Calculated properties

- orthorhombic LiAgTe (Cmme, #67): GGA-PBEsol static dielectric constant κ 8.6
- monoclinic Ag2Al2STeSe2 (C2, #5), (001) in-plane biaxial strain of +0.5%: GGA-PBEsol (remark: doubtful) static dielectric constant κ 9.9
- monoclinic Mg3ZnGe4O12 (C2, #5): GGA-PBEsol static dielectric constant κ 9.3
- monoclinic Na3In3Se4S2 (C2/m, #12): GGA-PBEsol static dielectric constant κ 15.8